(110)-oriented defect chalcopyrite Al2HgTe4 surface
functional: r2SCAN+rVV10
remark: may be polar
specific surface energy: 0.55 J m-2

BaSbF5 in P4/nmm, tetragonal
functional: r2SCAN+rVV10
magnetization M: 0.00 μB/atom